DFT results

## O dangling bond (backed by two Hf) with Cl in place of the O near the interface of amorphous HfO2 on monolayer MoS2, depth in a-HfO$_2$ = 1.2 Å, relative to interface 2
r2SCAN+rVV10 results
remark: one site in one model; shallow levels aren't counted
stable net charge for a Fermi energy anywhere between the band edges of the MoS$_2$ monolayer: 0.00 e

## fluorinated wurtzite ZnO(10$\bar{1}$0) slab, 11.9 F per nm², intact adsorbed iPrOH, surface concentration Γ = 0.75 nm⁻²
r2SCAN on r2SCAN+rVV10 geometries results
remark: the surface is metastable, as it has a lower form; a bond of the surface opens
E$_{vac}$(with adsorbate) − E$_{vac}$(without adsorbate): -1.15 eV

## clean α-Al$_2$O$_3$(0001) surface, F atom (in F4W; bonded to W; one of 2 alike) of the adsorbed product of the step WF5* → WF4* + F* (earlier: WF6 dissociates at its bond to F), surface concentration Γ = 0.73 nm⁻²
r2SCAN on r2SCAN+rVV10 geometries results
remark: the product may have lower forms
ground-state partial charge on F from Bader analysis: -0.58 e
spread of initial-state F 1s binding-energy shifts over like sites (maximum minus minimum): 0.12 eV

## interstitial H in amorphous In-W-Zn oxide (In:W:Zn = 3:1:2), mean over sites
r2SCAN meta-GGA results
remark: a learned potential made the glass; not checked against measurements; leaves out levels buried in the valence band, so may be too shallow
filled Kohn–Sham defect state relative to the conduction-band bottom, charge -1, hydroxyl neighbouring two trapped electrons: -0.92 eV